Simulation summary

Formula  System  Functional  Remark  Stable charge across the gap of GaN [e]
an O vacancy near the interface of SiO2 on the polar faces of GaN  4.4 Å into the amorphous SiO2 from interface 1, the Ga face, (0001), of GaN against SiO2, at a site bonded to 2 Si  r2SCAN  one site in one model; shallow levels aren't counted; the defect moves or rebonds away from this site  2